DFT results

formula; symmetry; case; method; remark; ⁶³Cu anisotropic hyperfine constant b (A∥ = a + 2b) [MHz]
alpha-quartz SiO2; P3221; complex of a C-for-O substitution and a Cu interstitial defect, charge 0, spin 1/2, about C1 symmetry, nucleus: Cu with 1 C at 1.82 Å and 1 O at 1.94 Å, part of the defect, 1.82 Å from the atom with the most spin; HSE; "transition-metal guests' couplings missed their lab check; the orbital term is left out, and may be large"; -53.8